Computed values

| Compound | Symmetry | System | Method | Remark | Result |
|---|---|---|---|---|---|
| 1T-tin diselenide | - | two-dimensional structure, 5-layer | LDA | - | hole eff. mass (directional harmonic avg.) 1.125 m₀ |
| LiCo₆P₄ | #187 | - | GGA-PBE | - | density of states within about 0.4 eV of the Fermi energy 0.595 states/eV per atom |
| diindium pentatelluride (In₂Te₅) | #87 | - | GGA-PBEsol | - | C44 12.36 GPa; Poisson's ratio ν_H in the Hill approximation 0.197; longitudinal wave speed c_L in a polycrystal 2.571 km s⁻¹; S-wave velocity of the polycrystalline material 1.580 km s⁻¹; Debye temperature Θ_D from the average sound velocity 162.0 K |
| GeSiN₂O | #8 | neutral Ge vacancy, 30-atom supercell | GGA-PBE | doubtful | maximum local spin moment 0.658 Bohr magnetons |